Task: estimate the r2SCAN+rVV10 shifted to the HSE06 gap result for ZrDy2Tl2Se6 (C2/m).
Answer: refractive index at 589 nm (nearly perpendicular to the bc plane) 3.06, refractive index at 589 nm (along b) 3.20 and refractive index at 589 nm (at 7° from c) 3.32

Q: What does r2SCAN shifted to the HSE06 gap give for SmNdO2Se (P3m1)?
A: The refractive index at 589 nm (across c) is 2.32 and the refractive index at 589 nm (along c) is 2.36.

Task: estimate the r2SCAN shifted to the HSE06 gap result for Hg4AgF10 (C2/m).
Answer: refractive index at 589 nm (at 47° from a) 1.80, refractive index at 589 nm (along b) 1.80 and refractive index at 589 nm (at 41° from c) 1.90

Q: What does r2SCAN shifted to the HSE06 gap give for Sc2SrS4 (Pnma)?
A: The refractive index at 589 nm (along a) is 2.62, the refractive index at 589 nm (along b) is 2.72 and the refractive index at 589 nm (along c) is 2.69.

Q: What does r2SCAN shifted to the HSE06 gap give for Cd2PtO4 (Pbam)?
A: The refractive index at 589 nm (along a) is 2.49, the refractive index at 589 nm (along b) is 2.42 and the refractive index at 589 nm (along c) is 2.54.

Task: estimate the r2SCAN shifted to the HSE06 gap result for Hf7SiO16 (P1).
Answer: refractive index at 589 nm (at 43° from a) 2.03, refractive index at 589 nm (at 47° from b) 2.08 and refractive index at 589 nm (at 13° from c) 2.09

Task: estimate the r2SCAN+rVV10 shifted to the HSE06 gap result for C10H13CuN3O7 (P-1).
Answer: refractive index at 589 nm (at 22° from a) 1.49, refractive index at 589 nm (at 5° from c) 1.86 and refractive index at 589 nm (at 37° from b) 1.93

Q: What does r2SCAN+U shifted to the HSE06 gap give for MnGaBr2F (P4/mmm)?
A: The refractive index at 589 nm (across c) is 2.27 and the refractive index at 589 nm (along c) is 2.18.

Task: estimate the r2SCAN+rVV10 shifted to the HSE06 gap result for ErCsGeSe3 (P21/m).
Answer: refractive index at 589 nm (at 19° from c) 2.52, refractive index at 589 nm (at 42° from a) 2.64 and refractive index at 589 nm (along b) 3.80

Q: What does r2SCAN+rVV10 shifted to the HSE06 gap give for TiSc2K3Te6 (C2/m)?
A: The refractive index at 589 nm (perpendicular to the ab plane) is 2.68, the refractive index at 589 nm (at 27° from b) is 3.28 and the refractive index at 589 nm (at 27° from a) is 3.41.

Q: What does r2SCAN shifted to the HSE06 gap give for K4BaSi3O9 (Ama2)?
A: The refractive index at 589 nm (along a) is 1.60, the refractive index at 589 nm (along b) is 1.61 and the refractive index at 589 nm (along c) is 1.61.

Q: What does r2SCAN shifted to the HSE06 gap give for Mg3SnC4O12 (R32)?
A: The refractive index at 589 nm (across c) is 1.87 and the refractive index at 589 nm (along c) is 1.66.

Task: estimate the r2SCAN+rVV10 shifted to the HSE06 gap result for ZrCs2I4Cl2 (C2/m).
Answer: refractive index at 589 nm (at 48° from a) 2.02, refractive index at 589 nm (at 40° from c) 2.19 and refractive index at 589 nm (along b) 2.25

Task: estimate the r2SCAN shifted to the HSE06 gap result for Cd3CeP3 (P63/mmc).
Answer: refractive index at 589 nm (across c) 4.06 and refractive index at 589 nm (along c) 3.91

Task: estimate the r2SCAN shifted to the HSE06 gap result for Ba3BiB3O9 (R-3).
Answer: refractive index at 589 nm (across c) 1.89 and refractive index at 589 nm (along c) 1.93

Task: estimate the r2SCAN+U shifted to the HSE06 gap result for CrCoLa2O6 (R-3).
Answer: refractive index at 589 nm (across c) 2.39 and refractive index at 589 nm (along c) 2.34

Q: What does r2SCAN+rVV10 shifted to the HSE06 gap give for α-hafnium molybdate?
A: The refractive index at 589 nm (across c) is 2.07 and the refractive index at 589 nm (along c) is 2.13.

Q: What does r2SCAN+rVV10 shifted to the HSE06 gap give for BaHI2 (C2/m)?
A: The refractive index at 589 nm (nearly perpendicular to the bc plane) is 1.88, the refractive index at 589 nm (along b) is 1.93 and the refractive index at 589 nm (at 5° from c) is 1.94.

Task: estimate the r2SCAN shifted to the HSE06 gap result for Ag3SbCl2F6 (C2/m).
Answer: refractive index at 589 nm (at 34° from c) 1.68, refractive index at 589 nm (along b) 1.74 and refractive index at 589 nm (at 38° from a) 1.77

Q: What does r2SCAN+rVV10 shifted to the HSE06 gap give for KPtH2Cl8 (P-1)?
A: The refractive index at 589 nm (at 17° from b) is 1.38, the refractive index at 589 nm (nearly perpendicular to the ab plane) is 1.97 and the refractive index at 589 nm (at 7° from a) is 2.10.

Task: estimate the r2SCAN+rVV10 shifted to the HSE06 gap result for C14H20CaO2 (Fdd2).
Answer: refractive index at 589 nm (along a) 1.67, refractive index at 589 nm (along b) 1.75 and refractive index at 589 nm (along c) 1.73

Task: estimate the r2SCAN+rVV10 shifted to the HSE06 gap result for SnON (C2/m).
Answer: refractive index at 589 nm (along c) 2.14, refractive index at 589 nm (perpendicular to the bc plane) 2.32 and refractive index at 589 nm (along b) 2.38

Q: What does r2SCAN+U shifted to the HSE06 gap give for Ru2CoBa3O9 (Cmcm)?
A: The refractive index at 589 nm (along a) is 2.71, the refractive index at 589 nm (along b) is 2.60 and the refractive index at 589 nm (along c) is 2.95.

Task: estimate the r2SCAN+rVV10 shifted to the HSE06 gap result for Sr6PdP2N (P21/c).
Answer: refractive index at 589 nm (nearly perpendicular to the bc plane) 3.21, refractive index at 589 nm (along b) 3.27 and refractive index at 589 nm (at 3° from c) 3.68